gas-phase dissociative electron attachment e⁻ + AlMe(NH3) → Al(NH3) + CH3⁻ by B2GP-PLYP-D3(BJ)//ωB97X-D3(BJ) (remark: not checked against measurements; a structure keeps a stray imaginary mode) → thermodynamic energy threshold E_thr at 0 K 2.94 eV
amorphous In-Ga-Zn oxide (In:Ga:Zn = 4:2:3), O atom (of a hydroxyl; neighbours Zn at 2.00 Å (which has 4 O), In at 2.13 Å (6 O), In at 2.22 Å (6 O); H at 1.026 Å; 1.03 Å from the defect) at interstitial H (charge +1; as a hydroxyl; nearest metals Zn at 2.2 Å, Zn at 2.6 Å, In at 2.6 Å, In at 2.7 Å and In at 2.8 Å), 1 eV broadening, energy scale calibrated to ZnO's measured peak by r2SCAN with half a core hole (remark: not checked against measurements; a learned potential made the glass) → O K-edge absorption cross section at the 1st of 2 peaks 0.75 Mb, oxygen K-edge photoabsorption cross section at peak 2 of 2 1.39 Mb
silicon-I, defect pair of C on a lattice site and S on a lattice site, charge +1, spin 1/2, about C3v symmetry, nucleus: Si with 1 C at 1.91 Å and 3 Si at 2.37 to 2.41 Å, 1.91 Å from the atom with the most spin, mean of 3 alike by r2SCAN on HSE06 geometries (remark: sensitive to the k-mesh) → N↑ − N↓ in the atom's Voronoi cell -0.002 electrons
nickel at the coincidence-lattice interface of copper (111) with the tantalum-terminated (0001) face of WC-type TaN, one solute atom per 0.66 nm², matched at 4:3 surface cells, rotated by 30°, TaN strained by -0.6% and -0.6% by RPBE (remark: the same calculation in r2SCAN missed its lab check; an idealized interface, with no sites tried inside the TaN; the conductor would break within itself first) → Rice-Wang ΔW_sep per solute, solute retained on the cleaved Cu surface (< 0 embrittling) 0.30 eV
c-indium oxide, defect pair of a F atom occupying an O lattice site and a N atom occupying an O lattice site, charge 0, C1 symmetry, local vibrational mode: the only one by PBEsol at r2SCAN's lattice (remark: its lab check passed, but had no case like this) → harmonic frequency 653 cm^-1
clean (001) surface of silicon with 2×1 periodicity, reaction SiH2Cl2(g) → SiHCl2* + H* (dissociative adsorption) at the two atoms of one dimer (bare Ge and bare Ge), 2.36 nm² cell by r2SCAN+rVV10 (remark: not checked against measurements) → pre-reaction adsorption energy, negative when bound -0.46 eV, energy of the product relative to the separated reactants -1.74 eV
(10-14) surface of NiCl2, reaction Ni(tfac)2* → Ni vacancy + Ni(tfac)2(g) (tfac = trifluoroacetylacetonate) at a top Ni atom (originally bonded to 5 Cl), 1.44 nm² cell by HSE06-D3(BJ)//r2SCAN+rVV10 (remark: not checked against measurements; another spin state is close in energy) → desorption energy (E_des) of the etch product 2.25 eV
amorphous GaZnO_x (Ga/Zn = 1/2), O atom (bonded to 4 Zn; 3.41 Å from the defect) at an O vacancy (charge 0; the missing O was bonded to 1 Ga and 3 Zn; nearest metals Zn at 1.5 Å, Ga at 1.7 Å, Zn at 2.0 Å, Zn at 3.1 Å and Zn at 3.2 Å) by DFT (r2SCAN) (remark: not checked against measurements; a learned potential made the glass; with the core hole its sign may differ) → O 1s binding energy shift without final-state effects, relative to the O average in the defect-free film -0.21 eV, defect-induced initial-state shift in the O 1s binding energy of the same atom -0.33 eV